Calculated properties

r²SCAN predicts that BC₂CsO₆ [I4̄2d, tetragonal] has a net moment of 0.00 μB per atom.

r²SCAN predicts that Ag2ZnRuO4 [P-1] (remark: the magnetic order is undecided) has a net moment of 0.00 μB per atom.

the learned potential PET-MAD, at its own relaxed structure and not DFT's predicts that magnesium nitride (Mg₃N₂) [C2/m, monoclinic] has a volume in a learned potential, at its own relaxed structure of 12.34 Å³ per atom, a formation energy in a learned potential, at its own relaxed structures of -0.817 eV per atom and an energy above rivals in a learned potential, at its own relaxed structures of 107 meV per atom. As measured, Mg3N2 (Ia-3) has a formation enthalpy of -115.2 kcal/mol, or -0.9991 eV/atom (298 K).

HSE06 gives FeCr3N8 [P-6m2] a calculated least direct gap of 0.71 eV.

r²SCAN gives BaIrO₄ [P1̄, triclinic] (remark: the magnetic order is undecided) a largest atomic moment of 0.32 μB, a magnetisation of 0.00 T and a lead of parallel spins over the best other order of -1 meV per magnetic atom.

r2SCAN+U gives NiO₃Tc [R3c, rhombohedral] a largest atomic moment of 1.65 μB, a magnetisation of 0.00 T and a lead of parallel spins over the best other order of -116.2 meV per magnetic atom.

r2SCAN+rVV10 predicts that AsCu₂F [P4₁22, tetragonal] has a volume of 22.2 Å³ per atom.

r²SCAN gives Zr3Si [I-4] a density of 6.05 g/cm³, an energy above competing phases of 46 meV/atom, a cohesive energy of 6.01 eV/atom and a states at Fermi level of 1.10 per eV per atom.